Computed values

## Ir₃MoZr₄ (space group No. 139), neutral iridium-on-zirconium antisite defect, calculated in a cell of 32 atoms
r2SCAN+D3(BJ)-ATM results
mean density of states in a window of roughly ±0.4 eV centred on EF: 0.538 states/eV per atom

## δ-AuSn (space group P63/mmc), Ru substituting for Au, 1 in 16
r2SCAN+rVV10 results
mean density of states in a window of roughly ±0.4 eV centred on EF: 0.348 states/eV per atom

## In₂Mg₃Pd₄ (space group No. 164), tin substitutional on indium, site fraction 1/8
HSE12s results
mean density of states in a window of roughly ±0.4 eV centred on EF: 0.305 states/eV per atom

## Au₆MgZr (space group No. 12), tantalum substitutional on zirconium, site fraction 1/4
optPBE-vdW results
mean density of states in a window of roughly ±0.4 eV centred on EF: 0.385 states/eV per atom